Simulation summary

With transition-state theory on r²SCAN+rVV10, we obtain for the reaction [C6H15O3Si]* + MoO2Cl2 → Cl* + [C6H15O3Si]MoO2Cl* at a full inhibitor layer of trimethoxy(propyl)silane (bound by Si(nPr)(OMe)3 → SiC6H15O3* + ½ H2; 1.9 per nm²) on bare Ru(0001) (1.57 nm² cell, gas at 10 Pa) (remark: not checked against measurements; from a constrained structure, not a true saddle; the adsorbed precursor is ionized, so this holds only at about one per cell; the top may be a constrained point on the way into the layer; with estimated vibrations) a log10 of the forward prefactor in s⁻¹ at 400 °C, with the adsorbed state as the initial state of 12.6 and a log10 of the forward rate constant from the adsorbed state (s⁻¹) at 400 °C of 8.3.
Calculations on the reaction O-H* + AlMe2(OiPr) → O-AlMe(OiPr)* + CH4 (AlMe2(OiPr) = isopropoxodimethylaluminium) at a full inhibitor layer of acetic acid (bound by AcOH + OH* → C2H3O2* + H2O; 3.4 per nm²) on amorphous SiO2 with 4.1 OH per nm² (1.45 nm² cell, gas at 10 Pa) with transition-state theory on r²SCAN+rVV10 (remark: not checked against measurements; an unconfirmed saddle; one patch of a glass that a learned potential made; the slab has a lower form; with estimated vibrations) yield a log10 of the forward prefactor in s⁻¹ at 250 °C, with the adsorbed state as the initial state of 13.8 and a log10 of the forward rate constant from the adsorbed state (s⁻¹) at 250 °C of 3.2.
Calculations on the reaction Hf(MeCp)2Me(OMe) → Hf(MeCp)2(OMe)* + Me* (Hf(MeCp)2Me(OMe) = methoxo(methyl)bis(methylcyclopentadienyl)hafnium) at a full inhibitor layer of pyridine (bound by pyridine → C5H4N* + ½ H2; 4.7 per nm²), less one molecule per cell, on W(110) (clean surface) (1.48 nm² slab cell, gas phase at 10 Pa) with transition-state theory on r²SCAN+rVV10 (remark: not checked against measurements; with estimated vibrations) yield a log10 of the forward prefactor in s⁻¹ at 250 °C, with the adsorbed state as the initial state of 9.7 and a log10 of the forward rate constant from the adsorbed state (s⁻¹) at 250 °C of -7.0.